[LAK on r2SCAN geometries] amorphous Ga-Zn oxide (Ga:Zn = 2:1), O atom (bonded to 3 Ga; 3.81 Å from the defect) at an O vacancy holding two H (charge +2; as one H on metal and a hydroxyl; the missing O was bonded to 2 Ga and 1 Zn; nearest metals Ga at 1.7 Å, Zn at 2.0 Å, Ga at 2.5 Å, Zn at 2.9 Å and Ga at 3.1 Å) (remark: such values missed their lab check; a learned potential made the glass; includes a lasting rearrangement of the glass): quadrupole coupling C_Q of ¹⁷O = 5.86 MHz
[HSE06 at r2SCAN's lattice] ZnO, Sn substitutional on Zn next to a Si substitutional on Zn, charge +2, Cs symmetry, local vibrational mode: the highest of 6, mainly a stretch of O-Si (remark: its lab check passed, but had no case like this): harmonic wavenumber = 924 cm-1
[r²SCAN] PtAl2 in Fm-3m, #225, C1 (fluorite) structure, hydrostatic pressure held at 4 GPa, pulled along [100] with the remaining stresses relaxed to that hydrostatic state, stress and strain zeroed after pressurization (remark: past the first instability in r2SCAN): transverse strain (along [010], at 10% tensile strain) = -3.8 %, transverse strain (along [010], at 12.5% tensile strain) = -4.8 %, transverse strain (along [010], at 15% tensile strain) = -5.6 %, transverse strain (along [010], at 17.5% tensile strain) = -6.5 %, transverse strain (along [010], at 20% tensile strain) = -7.3 %, transverse strain (along [010], at 22.5% tensile strain) = -8.0 %
[rev-vdW-DF2] OH-terminated 4H-SiC(0001), one OH per outermost Si atom, ordered monolayer of the aminosilane C16H34F3NSi (O-H* + R-SiMe2(NMe2) → O-SiMe2R* + HNMe2, R = 12,12,12-trifluorododecyl), surface density 3.05 molecules per nm², 1 in each cell (remark: not checked against measurements; on the hexagonally stacked one of this polytype's two terraces; the reference surface relaxed to a lower form): reaction energy per molecule (from the uncoated surface and the gas, negative if favourable) = -0.93 eV, reaction energy per area (from the uncoated surface and the gas, negative if favourable) = -2.8 eV/nm²
[harmonic transition-state theory on rev-vdW-DF2] reaction SiH3CH3* → CH3* + SiH3* on Si-terminated CoSi2(111) whose surface already holds 6.3 CH2CHCH2 per nm², in-plane cell area 1.12 nm² (remark: this method missed its lab check on clean surfaces' barriers; the surface itself rearranges; the barrier may be too high, as the path starts above the reactants' lowest state; a structure isn't fully relaxed; the layer rearranges into a higher form than its reference, and a lower one may exist; the search may have missed a lower arrangement of the layer; the barrier may be too low, as DFT didn't follow the whole path): log10 of the forward rate constant in s⁻¹ (200 °C) = -23.5, log10 of the forward rate constant in s⁻¹ (300 °C) = -17.4, log10 of the forward rate constant in s⁻¹ (400 °C) = -13.1
[rev-vdW-DF2] bare RuO2(110) surface, ordered monolayer of the sulfonic acid C4H10O3S (R-SO3H → RSO3* + H*, R = butyl, H* on a surface anion) (remark: this kind of calculation missed its lab check; r2SCAN+rVV10's magnetism here may be an artefact; at one density or more, not every molecule is bonded to the surface; at one density or more, without spin, though the layer may be magnetic): packing density with the lowest energy per molecule (out of 2.55, 3.4 and 5.1) = 2.55 molecules/nm²
[r2SCAN+rVV10] (2×1)-reconstructed Si(100) surface with each dimer atom capped by a single H, band of the umbrella of CH3 bonded to O (2 modes per cell) at the reacting site after the step Si-H* + SiPh(OMe)3 → Si-SiPh(OMe)2* + MeOH, in-plane cell area of 1.2 nm² (remark: not checked against measurements; the product may have lower forms): infrared intensity (per cell, field normal to the surface) = 0.2 km/mol
[optB88-vdW//rev-vdW-DF2] reaction Si3H8* → SiH3SiH2* + SiH3* on Si-terminated PtSi(011) (axes b < a < c) precovered with 5.1 F per nm², in-plane cell area 1.58 nm² (remark: not checked against measurements; it may split as it lands): reaction energy (each species adsorbed separately) = -0.30 eV
[r2SCAN+rVV10] hydroxylated α-Al2O3(0001), with 15.3 bridging OH per nm², reaction O-H* + WCl6 → O-WCl5* + HCl (first ligand exchange), 1.37 nm² cell: highest occupied level of the slab (before the step, relative to vacuum) = -5.57 eV, lowest unoccupied level of the slab (before the step, relative to vacuum) = -0.60 eV
[HSE06 on r2SCAN geometries] amorphous oxide of Ga and Zn in the atomic ratio 1:2, Ga atom (bonded to 4 O; 3.62 Å from the defect) at an O vacancy holding one H (charge -1; as H on metal; the missing O was bonded to 1 Ga and 3 Zn; nearest metals Ga at 1.7 Å, Zn at 1.9 Å, Zn at 2.1 Å, Zn at 2.3 Å and Ga at 3.5 Å) (remark: such values missed their lab check; a learned potential made the glass; metals trap two of the electrons, and in HSE06 such forms are almost never as stable as charge +1): quadrupole coupling C_Q of ⁷¹Ga = 14.5 MHz
[r2SCAN+rVV10] clean (10-10) surface of β-Si3N4, surface Si atom (bonded to 3 N, and to N of the adsorbate; 0.3 Å above the adsorbate-free surface's top heavy atom) beside intact adsorbed HNMe2, at a coverage of 0.76/nm² (remark: a bond of the surface opens): shortest bond length Si-N = 1.67 Å, longest bond length Si-N = 1.69 Å, bond length Si-N (to the adsorbate) = 1.88 Å
[RPBE] rock-salt TaC in Fm-3m, #225, Pd substitutional on Ta (remark: not checked against measurements): relaxation volume = 1.7 Å³, slope of the formation energy with tensile biaxial strain in the (001) plane = -53 meV/%, slope of the formation energy with tensile strain under uniaxial stress along [100] = -23 meV/%
[r²SCAN] amorphous In-Ga-Zn oxide (In:Ga:Zn = 4:1:1), In atom (bonded to 5 O; 3.64 Å from the defect) at an O vacancy with one H 2.9 Å away (charge -1; as H on metal; the missing O was bonded to 3 In and 1 Zn; the metals nearest to the vacant site are In at 1.9 Å, In at 2.1 Å, Zn at 2.2 Å, In at 2.2 Å and In at 3.6 Å) (remark: such values missed their lab check, which had only other elements; a learned potential made the glass; it may ionize in a larger cell; metals trap two of the electrons, and in HSE06 such forms are almost never as stable as charge +1): quadrupole coupling C_Q of ¹¹⁵In = -206 MHz, field-gradient asymmetry η = 0.67
[PBEsol ΔSCF on r2SCAN+rVV10 geometries] α-cristobalite SiO2 (101) with silanol number α_OH = 4.9 nm⁻² (single silanols), Sr atom (in C10H15Sr; bonded to 5 C, and to 4 O of the surface) of reacted Sr(C5Me5)2 (split into C10H15Sr (on O) and C10H16 (with H from the slab, with no bond to the surface)), at a coverage of 0.61/nm² (remark: its lab check passed, but had no case like this; its calibration, in a metal, may not carry over; other products may be lower): core-level Sr 3d5/2 binding energy (from the vacuum level of the adsorbate-free surface, calibrated to one measured line) = 138.48 eV
[HSE06] stibnite Sb2S3, interstitial H atom, Δμ_i = 0 for all elements, relative to the elemental phases (remark: a lower state may be missing; not checked against measurements): formation energy with Fermi level in mid gap = 0.15 eV, most stable charge with Fermi level in mid gap = 1 e, formation energy with Fermi level at valence band top (charge +1) = -0.77 eV, formation energy with Fermi level at valence band top (charge -1) = 1.86 eV
[rev-vdW-DF2] the reaction Mo(OH)Cl4* + H* → MoCl4* + H2O* on Mo/Si-terminated tetragonal MoSi2(110) (remark: this method puts whole depositions too far uphill): reaction energy (each species adsorbed separately) = 0.02 eV
[r²SCAN] 2H-MoS2, W substitutional on Mo next to a C substitutional on S, 2H polytype, at the measured lattice, charge 0, Cs symmetry, local vibrational mode: the 2nd highest of 3: isotope shift of the harmonic wavenumber (¹³C in place of ¹²C at the defect's C) = -22.5 cm-1
[HSE06 on r2SCAN geometries] amorphous In-Ga-Zn oxide (In:Ga:Zn = 2:1:2), O atom (bonded to 2 In and 1 Ga; 3.57 Å from the defect) at an O vacancy (charge +2; the missing O was bonded to 1 In, 1 Ga and 1 Zn; nearest metals Zn at 2.7 Å, Zn at 2.7 Å, Ga at 2.8 Å, In at 3.1 Å and Ga at 3.6 Å) (remark: such values missed their lab check; a learned potential made the glass; includes a lasting rearrangement of the glass): quadrupole coupling C_Q of ¹⁷O = 5.95 MHz
[RPBE] Rh at the bcc Mo Σ9 (114)[1-10] symmetric tilt GB, Γ = 1/0.84 atoms/nm² (remark: the same calculation in r2SCAN missed its lab check): segregation energy from a substitutional site in bulk Mo (negative if bound) (most stable site) = -1.19 eV
[HISS] Hf on Al's site near the interface of amorphous HfO2 on amorphous Al2O3, 2.1 Å into the amorphous Al2O3 from interface 1, at a site bonded to 5 O, Fermi level at the VBM of amorphous HfO2, against hcp Hf and fcc Al (remark: one site in one model; a hybrid's energy for a metal is a doubtful reference; not checked against measurements): formation energy (charge +1) = -5.06 eV, formation energy (charge 0) = 1.00 eV
[HSE06] zircon (ZrSiO4), N substitutional on O next to an Al substitutional on Si, charge +3, spin 1/2, about C1 symmetry, nucleus: Si with 4 O at 1.62 to 1.64 Å, 3.04 Å from the atom with the most spin (remark: the isotropic part lacks core polarization): principal ²⁹Si hyperfine value (smallest in size) = 0.47 MHz, principal ²⁹Si hyperfine value (middle in size) = 0.50 MHz, principal ²⁹Si hyperfine value (largest in size) = -0.92 MHz
[DD-RSH-CAM] t-ZrO2, Cd substitutional on Zr: distance from the Cd atom to its nearest neighbour, O (charge 0) = 2.20 Å, displacement of the Cd atom from the lattice site (charge 0) = 0.11 Å, distance from the Cd atom to its nearest neighbour, O (charge -2) = 2.23 Å, displacement of the Cd atom from the lattice site (charge -2) = 0.00 Å
[TASK on r2SCAN geometries] cubic BN (F-43m) doped with Be on 1.56% of the B sites (1.3×10²¹ cm⁻³), neutral dopants arranged periodically, fixed undoped r2SCAN cell, without spin-orbit interaction (remark: not checked against measurements): shift of the valence band edge on doping (aligned at the host's cores) = 0.095 eV, spectral weight kept by the valence band edge = 94 %, share of the valence band edge on Be = 1.2 %, shift of the conduction band edge on doping (aligned at the host's cores) = 0.063 eV, spectral weight kept by the conduction band edge = 99 %, share of the conduction band edge on Be = 0.6 %
[r²SCAN] NiSi in Pnma, Bi migration by the vacancy mechanism, on Si's site, paired with a vacancy of Si, axes b < a < c (remark: not checked against measurements): solute-vacancy binding energy (positive if they attract) = 0.72 eV
[r²SCAN] Ni_i in amorphous ZrSiO4, q = 0, ensemble mean over amorphous models, lowest-energy site in each (remark: this method missed its lab check; a learned potential made the glass): distance from Ni to its nearest atom = 1.82 Å
[r2SCAN with half a core hole] In-Ga-Zn oxide (amorphous, 5:1:3 metal atomic ratio), O atom (neighbours In at 2.07 Å (which has 5 O), In at 2.18 Å (6 O), In at 2.23 Å (5 O), In at 2.47 Å (6 O)), pristine, quenched model 6, 1 eV broadening, energies calibrated against the measured ZnO peak (remark: such values missed their lab check; a learned potential made the glass): onset of the O K-edge absorption (where the cross-section reaches 0.25 Mb) = 530.84 eV, centroid of the O K-edge absorption (over 528 to 548 eV) = 538.25 eV, peak energy of the O K-edge absorption (1st of 5 peaks) = 532.6 eV, peak energy of the O K-edge absorption (2nd of 5 peaks) = 536.4 eV, peak energy of the O K-edge absorption (3rd of 5 peaks) = 539.5 eV, peak energy of the O K-edge absorption (4th of 5 peaks) = 543.5 eV
[harmonic transition-state theory on optB88-vdW//rev-vdW-DF2] dissociation of adsorbed Ni(CH2CHCH2)2 into adsorbed Ni(CH2CHCH2)(CH2CHCH) and H on CH2CHCH2-precovered Al/Ni-terminated NiAl(110) (2.1 CH2CHCH2/nm²), in-plane cell area 0.94 nm² (remark: the same calculation in rev-vdW-DF2 missed its lab check on clean surfaces' barriers; any barrier to entering the layer is left out; may be too fast, as any rise to the separated fragments isn't counted): log10 of the reaction probability per collision from the gas (300 °C, if the layer doesn't block it) = -1.5
[rev-vdW-DF2] uncoated beta-Ga2O3(010), ordered monolayer of the sulfonic acid C4H10O3S (R-SO3H → RSO3* + H*, R = butyl, H* on a surface anion), surface density 2.91 molecules per nm², 2 in each cell (remark: not checked against measurements; the uncoated surface has a lower, rebuilt form): reaction energy per molecule (from the uncoated surface and the gas, negative if favourable) = -3.18 eV, reaction energy per area (from the uncoated surface and the gas, negative if favourable) = -9.2 eV/nm²
[PBEsol on r2SCAN geometries] Ta2AlC in P6_3/mmc, #194, migration of the Ni interstitial (remark: not checked against measurements): migration barrier (within the (001) plane) = 0.97 eV, upper bound on the migration barrier (in all three dimensions) = 7.23 eV, solution energy at the highest saddle (against bulk Ni) = 0.95 eV
[r2SCAN+rVV10] bare GaP(110) surface, etch step *GaCl2 + HCl(g) → *GaCl2-Cl + H (on 1 P), where Cl is shared with Ga (HCl splitting its H-Cl bond; once the site has reacted with 2 HCl), surface area of 1.25 nm² per cell: zero-point correction to the activation barrier (from an intermediate) = -0.02 eV, zero-point correction to the transition-state energy (relative to the separated reactants) = -0.04 eV, zero-point correction to the adsorption energy before reaction = 0.05 eV, zero-point correction to the reaction energy (from the separated reactants to the product) = 0.07 eV
[transition-state theory on rev-vdW-DF2//r2SCAN+rVV10] W(110) clean surface, reaction NMe2* → NMe* + CH3* (ligand's decomposition on a metal; following HNMe2 → NMe2* + H), A = 1.13 nm² per surface cell (remark: not checked against measurements): log10 of the rate constant of crossing the barrier in s⁻¹ (100 °C) = -3.2, log10 of the rate constant of crossing the barrier in s⁻¹ (200 °C) = 0.3, log10 of the rate constant of crossing the barrier in s⁻¹ (300 °C) = 2.6, log10 of the rate constant of crossing the barrier in s⁻¹ (400 °C) = 4.2
[r²SCAN] Ru in Fm-3m, #225, one-dimensional strain normal to (111), laterally clamped (remark: not checked against measurements; run without spin, though a magnetic state lies lower at the highest stress; approximate; only a few wavevectors were tested): true stress at the first instability (by a soft phonon) = 18.5 GPa, engineering tensile strain at the first instability = 3.1 %